{"formula": "TaTe3", "sg": "Cmcm", "xc": "r²SCAN+rVV10", "imaginary part of the interband dielectric function at 3 eV": 15, "imaginary part of the interband dielectric function at 5 eV": 11}
{"formula": "Hf3Rh4Cu", "sg": "Pmmm", "xc": "r2SCAN meta-GGA", "imaginary part of the interband dielectric function at 0.5 eV": 23, "imaginary part of the interband dielectric function at 0.75 eV": 25, "imaginary part of the interband dielectric function at 1 eV": 26, "imaginary part of the interband dielectric function at 1.25 eV": 23, "imaginary part of the interband dielectric function at 1.5 eV": 20, "imaginary part of the interband dielectric function at 2 eV": 21}
{"formula": "Sc3PdO", "sg": "#63", "xc": "r2SCAN meta-GGA", "imaginary part of the interband dielectric function at 3 eV": 5.6, "imaginary part of the interband dielectric function at 5 eV": 7.3}
{"formula": "Ta6InSb", "sg": "#200", "xc": "r2SCAN meta-GGA", "imaginary part of the interband dielectric function at 3 eV": 18, "imaginary part of the interband dielectric function at 5 eV": 13}
{"formula": "La2Pt4Ga5", "sg": "#69", "xc": "r2SCAN meta-GGA", "imaginary part of the interband dielectric function at 3 eV": 13, "imaginary part of the interband dielectric function at 5 eV": 8.9}
{"formula": "Ca2Au3Sn", "sg": "#25", "xc": "r2SCAN meta-GGA", "imaginary part of the interband dielectric function at 3 eV": 9.0, "imaginary part of the interband dielectric function at 5 eV": 6.1}
{"formula": "Mg2AgAu", "sg": "#123", "xc": "r2SCAN meta-GGA", "imaginary part of the interband dielectric function at 0.5 eV": 36, "imaginary part of the interband dielectric function at 0.75 eV": 29, "imaginary part of the interband dielectric function at 1 eV": 28, "imaginary part of the interband dielectric function at 1.25 eV": 31, "imaginary part of the interband dielectric function at 1.5 eV": 20, "imaginary part of the interband dielectric function at 2 eV": 9.8}
{"formula": "Sc6C2S", "sg": "#162", "xc": "r2SCAN meta-GGA", "imaginary part of the interband dielectric function at 0.5 eV": 17, "imaginary part of the interband dielectric function at 0.75 eV": 29, "imaginary part of the interband dielectric function at 1 eV": 24, "imaginary part of the interband dielectric function at 1.25 eV": 18, "imaginary part of the interband dielectric function at 1.5 eV": 13, "imaginary part of the interband dielectric function at 2 eV": 7.1}
{"formula": "Rh4Zn2GaGe", "sg": "#123", "xc": "r2SCAN meta-GGA", "imaginary part of the interband dielectric function at 0.5 eV": 13, "imaginary part of the interband dielectric function at 0.75 eV": 15, "imaginary part of the interband dielectric function at 1 eV": 18, "imaginary part of the interband dielectric function at 1.25 eV": 22, "imaginary part of the interband dielectric function at 1.5 eV": 21, "imaginary part of the interband dielectric function at 2 eV": 18}
{"formula": "Ti2PdC", "sg": "#166", "xc": "r2SCAN meta-GGA", "imaginary part of the interband dielectric function at 3 eV": 15, "imaginary part of the interband dielectric function at 5 eV": 13}
{"formula": "La2IrAuC", "sg": "#123", "xc": "r2SCAN meta-GGA", "imaginary part of the interband dielectric function at 3 eV": 7.3, "imaginary part of the interband dielectric function at 5 eV": 8.2}
{"formula": "ZrSiTe", "sg": "#129", "xc": "r²SCAN+rVV10", "imaginary part of the interband dielectric function at 0.5 eV": 45, "imaginary part of the interband dielectric function at 0.75 eV": 15, "imaginary part of the interband dielectric function at 1 eV": 8.1, "imaginary part of the interband dielectric function at 1.25 eV": 9.1, "imaginary part of the interband dielectric function at 1.5 eV": 9.1, "imaginary part of the interband dielectric function at 2 eV": 10}
{"formula": "La3Sc", "sg": "#139", "xc": "r2SCAN meta-GGA", "imaginary part of the interband dielectric function at 3 eV": 8.4, "imaginary part of the interband dielectric function at 5 eV": 3.9}
{"formula": "TbScGe", "sg": "I4/mmm", "xc": "r2SCAN meta-GGA", "imaginary part of the interband dielectric function at 3 eV": 10, "imaginary part of the interband dielectric function at 5 eV": 9.3}
{"formula": "Ag4F3", "sg": "#38", "xc": "r2SCAN meta-GGA", "imaginary part of the interband dielectric function at 3 eV": 3.7, "imaginary part of the interband dielectric function at 5 eV": 2.5}
{"formula": "CaRu2GaC", "sg": "#63", "xc": "r2SCAN meta-GGA", "imaginary part of the interband dielectric function at 0.5 eV": 52, "imaginary part of the interband dielectric function at 0.75 eV": 42, "imaginary part of the interband dielectric function at 1 eV": 39, "imaginary part of the interband dielectric function at 1.25 eV": 39, "imaginary part of the interband dielectric function at 1.5 eV": 27, "imaginary part of the interband dielectric function at 2 eV": 17}